- an isolated pair of neutral P and Sn atoms, lowest electronic state found: scalar-relativistic r2SCAN highest occupied orbital energy (0.25 Å apart) -5.81 eV, highest occupied orbital energy (0.3 Å apart) -7.60 eV, highest occupied orbital energy (0.35 Å apart) -3.49 eV, highest occupied orbital energy (0.4 Å apart) -1.45 eV, highest occupied orbital energy (0.45 Å apart) -1.05 eV, highest occupied orbital energy (0.5 Å apart) -2.09 eV
- Mg₂Ga₅ (No. 139), r2SCAN structure: PBEsol + Boltzmann transport with a constant mean free path (remark: the same calculation in r2SCAN missed its lab check) apparent carrier density from the size of the mean Hall coefficient at 295 K 2.08 ×10²² cm⁻³, Hall mobility at 295 K per nm of mean free path 1.69 cm²/(V s)
- TaCp(CO) adsorbed on N-terminated ε-TaN(10-11): optB88-vdW//rev-vdW-DF2 (remark: the same calculation in rev-vdW-DF2 missed its lab check) formation energy (against Ta(s), CH4(g), H2O(g) and H2(g)) 3.50 eV
- gas-phase dissociative electron attachment e⁻ + ZnEtF → ZnF⁻ + C2H5: B2GP-PLYP-D3(BJ)//ωB97X-D3(BJ) (remark: not checked against measurements) thermochemical threshold energy at 0 K 1.04 eV
- Ge–Ge bond cleavage by water in the Ge cluster model GeH₂(GeH₃)-GeH₃ in the aqueous phase, 3 further explicit waters, in pure water, direct path with no adduct: PBE0-D3(BJ)/SMD//B3LYP-D4 (remark: this method missed its lab check) Gibbs energy of the reactant complex relative to the separated reactants (25 °C) 19.3 kJ/mol, Gibbs energy of the intermediate relative to the separated reactants (with the bond broken and a new group on the center, 25 °C) 151.9 kJ/mol, Gibbs energy of the product complex relative to the separated reactants (25 °C) 46.9 kJ/mol
- Zr–Rh pair (neutral atoms, isolated), lowest electronic state found, spin-unrestricted: scalar-relativistic r2SCAN net number of unpaired spins (1.4 Å apart) 1, net number of unpaired spins (1.5 Å apart) 1, net number of unpaired spins (1.6 Å apart) 1, net number of unpaired spins (1.8 Å apart) 1, net number of unpaired spins (2 Å apart) 1
- slab model of the cubic HfO₂ (111) surface (Fm-3m, free-standing, 3 cation layers), bare, held to its symmetry: HSE06 on r2SCAN+rVV10 geometries (remark: not checked against measurements; keeps its phase only while its symmetry is held; the k-mesh can miss a band edge) ionisation energy (mean of both faces) 7.89 eV, electron affinity (mean of both faces) 2.11 eV, calculated band gap (counting any surface states) 5.8 eV
- ZrO₂, tetragonal, S.G. P42/nmc, 6.25% of cation sites occupied by Ce, clamped to the polar phase's (111) plane at -2% biaxial strain, in its own lowest orientation, one quasi-random Zr30Ce2O64 cell: DFT-LDA (remark: the same calculation in r2SCAN+rVV10 missed its lab check; functionals disagree widely) mean static permittivity (at fixed strain) 37.9, static permittivity normal to the film (at fixed strain, with its fourfold axis at about 55° to the film's normal) 47.2, lowest principal static permittivity (at fixed strain) 21.9, middle principal static permittivity (at fixed strain) 35.3, highest principal static permittivity (at fixed strain) 56.5
- bare Co(0001), reaction Hf(NMe2)4 → C8H23HfN4* + H* (by C-H scission; Hf(NMe2)4 = tetrakis(dimethylamido)hafnium) at a full inhibitor layer of acetic acid (bound by AcOH → C2H3O2* + ½ H2; 6.8 per nm²), less one molecule per cell,, 1.47 nm² cell: r2SCAN+rVV10 (remark: not checked against measurements; an unconfirmed saddle) transition-state energy (relative to the separated reactants) 0.71 eV, activation barrier (from the adsorbed state) 1.33 eV
- HfCl₄ + C₂H₄ dissociation channel of the isolated HfCl₄(C₂H₄) molecule: r2SCAN-D4//ωB97X-D3(BJ) (remark: not checked against measurements) bond dissociation energy at 0 K 0.17 eV
- amorphous In-Ga-Zn oxide (In:Ga:Zn = 2:1:2), metal with a share of the trapped electrons at an O vacancy (charge 0): LAK ΔSCF on r2SCAN geometries (remark: not checked against measurements; a learned potential made the glass; some sites may ionize in a larger cell) core-level Zn 2p binding-energy shift (relative to its element's mean in the defect-free film, mean over 7 sites where that is Zn) 0.03 eV, core-level Zn 2p binding-energy shift (relative to its element's mean in the defect-free film, lowest of 7 sites where that is Zn) -0.27 eV, core-level Zn 2p binding-energy shift (relative to its element's mean in the defect-free film, highest of 7 sites where that is Zn) 0.31 eV, scatter (1σ) of the core-level Zn 2p binding-energy shift (over 7 sites where that is Zn) 0.23 eV
- the reaction CH2CH(CH)O* → CH2CH(C)O* + H* on Mo(111): harmonic transition-state theory on optB88-vdW//rev-vdW-DF2 (remark: the same calculation in rev-vdW-DF2 missed its lab check on barriers) log10 of the forward rate constant in s⁻¹ (200 °C) 10.3, log10 of the forward rate constant in s⁻¹ (300 °C) 10.8, log10 of the forward rate constant in s⁻¹ (400 °C) 11.1, log10 of the backward rate constant in s⁻¹ (300 °C, per site at unit coverages) 4.2